Compound	Space group	System	Method	Result
CoPt(001) surface	Pmma	18.2 Å slab	DFT-PBEsol	mean NN distance 2.573 Å; slab thickness between the outermost nuclei 16.44 Å; shortest nearest-neighbor distance 2.523 Å
As2Se3	C2/m	freestanding sheet, 1 monolayer	PBE+D3(BJ)	mean NN distance 2.522 Å; vertical distance between the top and bottom atoms 5.788 Å; unit-cell parameter a 3.736 Å; lattice parameter b 9.349 Å
VTaC2	P4/mmm	(110) surface, 4.4 Å film	DFT-PBE	mean NN distance 2.077 Å; slab thickness between the outermost nuclei 2.217 Å; shortest nearest-neighbor distance 2.041 Å
TiVC2	R-3m	(10-10) surface, 4.3 Å film	DFT-PBE	mean NN distance 1.963 Å; slab thickness between the outermost nuclei 3.616 Å; shortest nearest-neighbor distance 1.874 Å
TiSi(010) surface	Cmmm	10.3 Å slab	DFT-r2SCAN	mean NN distance 2.639 Å; slab thickness between the outermost nuclei 8.408 Å; shortest nearest-neighbor distance 2.638 Å
In2O3(010) surface	Pbcn	11.2 Å slab	DFT-PBE	mean NN distance 2.140 Å; slab thickness between the outermost nuclei 10.68 Å; shortest nearest-neighbor distance 2.043 Å
B1 InN(001) surface	-	4.6 Å slab	DFT-PBEsol	mean NN distance 2.294 Å; slab thickness between the outermost nuclei 2.320 Å; shortest nearest-neighbor distance 2.294 Å
MgGeN2(11-20) surface	R3m	8.0 Å slab	DFT-r2SCAN	mean NN distance 1.853 Å; slab thickness between the outermost nuclei 6.867 Å; shortest nearest-neighbor distance 1.722 Å
TiNbO4(100) surface	Imm2	3.9 Å slab	DFT-PBEsol	mean NN distance 1.847 Å; slab thickness between the outermost nuclei 2.357 Å; shortest nearest-neighbor distance 1.832 Å
ZrCuSiAs	P4/nmm	(100) surface, 5.5 Å film	DFT-PBEsol	mean NN distance 2.516 Å; slab thickness between the outermost nuclei 3.980 Å; shortest nearest-neighbor distance 2.407 Å
Mg2Hg(100) surface	Pnma	9.2 Å slab	DFT-PBEsol	mean NN distance 2.883 Å; slab thickness between the outermost nuclei 7.835 Å; shortest nearest-neighbor distance 2.813 Å
wurtzite AlN	P63mc	(11-20) surface, 9.3 Å film	DFT-PBEsol	mean NN distance 1.844 Å; slab thickness between the outermost nuclei 7.776 Å; shortest nearest-neighbor distance 1.792 Å